Simulation summary

HSE06 on r2SCAN geometries gives an O atom (neighbours Ga at 1.90 Å (which has 3 O), In at 2.21 Å (6 O), In at 2.23 Å (5 O), Zn at 2.35 Å (4 O); 2.82 Å from the defect) at an O vacancy holding one H (charge 0; as H on metal; the missing O was bonded to 2 In, 1 Ga and 1 Zn; nearest metals In at 1.9 Å, In at 2.5 Å, Zn at 2.6 Å, Ga at 2.9 Å and Zn at 3.4 Å) in InGaZnO4 (amorphous, low density, 4.75 g/cm³) (remark: a learned potential made the glass; it may ionize in a larger cell; this form is never the stable one in HSE06) a site-projected s spin magnetisation (PAW sphere) of 0.013 electrons and a p-projected spin density integrated over the atomic PAW sphere of 0.056 electrons.

PBE0-D3(BJ)//ωB97X-D3(BJ) gives the vapor-phase ligand metathesis of PtF6 with AlI3 giving PtF5I and AlFI2 (remark: not checked against measurements; strong spin-orbit coupling is left out) an enthalpy of reaction at 298 K of -210.2 kJ/mol.

PW6B95-D3(BJ)//ωB97X-D3(BJ) predicts that the gas-phase abstraction Sb(N(CH3)2)3 + H → Sb(CH3NCH2)(N(CH3)2)2 + H2 (remark: the same calculation in ωB97M-V missed its lab check on activation energies) has a ΔH‡ (298 K, doublet path, vs. separated reactants) of -2.5 kJ/mol.

r²SCAN predicts that an O atom (bonded to 2 In and 1 Ga; 2.67 Å from the defect) at an O vacancy (charge +2; the missing O was bonded to 2 In and 2 Ga; nearest metals Ga at 2.3 Å, In at 2.4 Å, Ga at 2.4 Å, In at 2.4 Å and Ga at 3.3 Å) in amorphous In-Ga-O with In:Ga = 1:2 (remark: not checked against measurements; a learned potential made the glass; without the cell's charged background, about 0.2 eV higher per unit of positive charge; with the core hole its sign may differ) has a ΔEB(O 1s, initial state) with respect to the pristine-film O average of 0.08 eV and a ΔEB(O 1s, initial state) with respect to the same site in the defect-free cell of 0.36 eV.

r2SCAN+rVV10 predicts that Na/Al co-doped rocksalt ZnO with 4.17% Na and 4.17% Al on the cation sites (stress-free, one quasi-random Zn44Na2Al2O48 cell) has a mean atomic charge of Zn from Bader analysis of 1.33 e, a mean atomic charge of Al from Bader analysis of 2.58 e, a mean atomic charge of Na from Bader analysis of 0.85 e and a mean atomic charge of O from Bader analysis of -1.36 e.

ωB97M-V/C-PCM//B3LYP-D4 predicts that the cleavage by aqueous H3PO4 of the Si–O bond in the PSG cluster model SiF3-OPO(OH)2 (3 further explicit waters, etchant at 1 mol/L, associative path) (remark: this method missed its lab check) has an activation free energy at 25 °C (largest rise from the reactants or any earlier minimum, on or off the pathway) of 44.1 kJ/mol and a log10(k_Eyring/s⁻¹) per bond at 25 °C with 1 mol/L etchant of 5.1.

HSE06 predicts that a B dopant on an Al site paired with an Y dopant on an Al site in wurtzite aluminum nitride (charge +1, spin 1/2, about Cs symmetry, nucleus: Al with 4 N at 1.87 to 1.94 Å, 1.94 Å from the atom with the most spin) (remark: the isotropic part lacks core polarization) has a ²⁷Al Fermi contact coupling A_iso of -22.9 MHz and a b(²⁷Al) = (A∥ − A_iso)/2 of 0.90 MHz.

PBE0-D3(BJ) on r2SCAN+rVV10 geometries predicts that the reaction P-O + H2S → P-SH + H-O of one molecule with one P-O bond in Si32P4O74 model of phosphosilicate glass with one phosphorus atom per eight silicon atoms (at one 1.56 Å bond picked as typical, with the attacked P bonded to 4 O, and the leaving O to 1 P and 1 Si at an angle of 153° to the bond) (remark: the glass is a bond-switching model) has a calculated electronic gap of the cell at k = 0 before the gas molecule enters of 7.85 eV, a calculated Eg (supercell, Γ, pre-reaction complex) of 6.21 eV and a calculated band gap Eg of the simulation cell (Γ point, product) of 7.07 eV.

r²SCAN gives a Ga atom (bonded to 4 O at 1.83 to 1.86 Å) in amorphous Ga-Zn-O with Ga:Zn = 5:1 (defect-free, quenched sample 8) (remark: such values missed their lab check; a learned potential made the glass) a gallium-71 quadrupolar coupling C_Q of 10.0 MHz and an EFG tensor asymmetry of 0.14.

r²SCAN predicts that a Ga atom (with a share of the trapped electrons; neighbours O at 1.85, 1.94, 2.00 and 2.08 Å; nearest metal In at 2.89 Å; 1.77 Å from the defect) at an O vacancy (charge 0; the missing O was bonded to 2 In, 1 Ga and 1 Zn; nearest metals In at 1.7 Å, Ga at 1.8 Å, Zn at 2.2 Å, In at 2.4 Å and In at 3.4 Å) in amorphous 3:2:1 indium-gallium-zinc oxide (remark: such values missed their lab check; a learned potential made the glass) has a gallium-71 quadrupolar coupling C_Q of -15.4 MHz and an EFG tensor asymmetry of 0.52.

HSE06 + transition-state theory with a kT/h prefactor gives a Si dangling bond (backed by three C) near the interface of SiO2 on the polar faces of 4H-SiC (0.8 Å into the 4H-SiC from interface 1, the Si face, (0001), of 4H-SiC against SiO2, total charge 0, reaction: Si-H + H′2 → Si-H′ + HH′) (remark: one path at one site in one model; an end point may not be fully relaxed; the products have a lower arrangement; this method missed its lab check) a log10(k_reverse [s⁻¹]) at 125 °C, incl. ZPE of -20.7 and a log10(k_reverse [s⁻¹]) at 400 °C, incl. ZPE of -6.8.

RPBE//r2SCAN+rVV10 predicts that the hydroxylated (111) surface of bixbyite Y2O3 with 3.1 bridging OH groups per nm², following adsorption of 4.1 HCl per nm² (1.94 nm² cell) (remark: a rebuilt layer, which a real surface needn't reach) has a vacuum level shift relative to the unmodified surface, referenced to the electrostatic potential deep in the slab of 1.04 eV.

HSE06-D3//r2SCAN+rVV10 predicts that Ti(OiPr)4 adsorbed on Ge(100)-(2×1), with one OH and one H on each dimer, and every OH on the same side of the row (coverage 0.39 per nm², intact) (remark: not checked against measurements; at best metastable, as a reacted form is lower in r2SCAN+rVV10) has a ΔE_ads (negative means binding) of -1.17 eV.

HSE06 on r2SCAN geometries gives an O atom (neighbours Ga at 1.90 Å (which has 3 O), In at 2.12 Å (5 O), In at 2.47 Å (6 O); 3.36 Å from the defect) at an O vacancy holding one H (charge 0; as H on metal; the missing O was bonded to 3 In; nearest metals In at 1.9 Å, In at 2.3 Å, In at 2.8 Å, In at 3.1 Å and Ga at 3.1 Å) in amorphous 4:1:1 indium-gallium-zinc oxide (remark: not checked against measurements; a learned potential made the glass; the structure isn't a minimum in HSE06; this form is never the stable one in HSE06) a contact hyperfine parameter for O-17 of -67.0 MHz, a smallest-magnitude principal value of the ¹⁷O hyperfine tensor of -49.0 MHz, an oxygen-17 principal hyperfine parameter A of intermediate magnitude of -49.0 MHz and a ¹⁷O hyperfine coupling Azz (largest-magnitude principal value) of -104 MHz.

ωB97M-V/C-PCM//B3LYP-D4 predicts that the aqueous etch step in which F⁻ breaks the Si-O bond of Si(OH)F2-OH (3 further explicit waters, etchant at 1 mol/L, associative path) (remark: this method missed its lab check; the change with temperature is unreliable) has a log10(k_Eyring/s⁻¹) per bond at 80 °C with 1 mol/L etchant of 1.3.

r²SCAN predicts that N diffusion along the coincidence interface of Rh(111) with O-terminated α-quartz SiO2(0001) (matched at 13:4 surface cells, rotated by 13.9°, SiO2 strained by -1.5% and -1.5%) (remark: this method missed its lab check; an idealized interface; some host atoms leave their sites in the lowest form) has a [-101] diffusion activation energy, migration plus any defect formation of 1.03 eV, a [1-21] diffusion activation energy, migration plus any defect formation of 1.03 eV, an activation energy difference relative to bulk diffusion, along the easiest direction of -0.21 eV and a ΔQ + E_seg for the direction of lowest activation energy, with ΔQ = Qgb − Q_bulk of -1.31 eV.